Computed values

orthorhombic Sn₃SiGe₄ (Amm2, #38), +0.5% biaxial strain in the (100) plane by GFN1-xTB (tight binding) → volume 26.1 Å³ per atom
trigonal In₄Al₂AsBi₅ (P3m1, #156) by r2SCAN → volume 34.7 Å³ per atom